compound & space group & system & functional & lowest zone-center optical phonon frequency (negative if imaginary) [cm-1] \\
\hline
CuAl & No. 187 & (0001) in-plane biaxial strain of +2.4%, no out-of-plane cell relaxation & LDA & 176.0 \\
W$_2$Nb & No. 139 & under biaxial strain of -1.6% in the (001) plane & PET-MAD-S 1.6 (machine-learned potential) & 142.7 \\
ordered Al$_{0.5}$Ga$_{0.5}$P & No. 115 & under uniaxial strain of -1.5% in the [110] direction & LDA & 115.4 \\
w-boron nitride & - & (0001) in-plane biaxial strain of -2.25%, no out-of-plane cell relaxation & GGA-PBE & 476.1 \\
Zn$_2$CaP$_2$ & No. 164 & under uniaxial strain of -1% in the [0001] direction & GGA-PBEsol & 93.03 \\
TiLu$_2$MgO$_6$ & No. 123 & at the lattice parameters of MgLa$_2$TiO$_6$ & SevenNet-l3i5 (machine-learned potential) & -238.5 \\
Nb$_4$C$_3$Si & No. 194 & - & PET-MAD-S 1.6 (machine-learned potential) & 66.82 \\
Sn$_3$SSe$_2$ & No. 164 & at the lattice parameters of Pb$_3$SSe$_2$ & GGA-PBE & -80.16 \\